compound; symmetry; method; remark; energy of mixing from MgV2O6 and MgSb2O6 in the C2/m structure [meV/atom]
MgVSbO6; Cm, No. 8; MS2; doubtful: it includes the strain energy of another functional's geometry; 16.17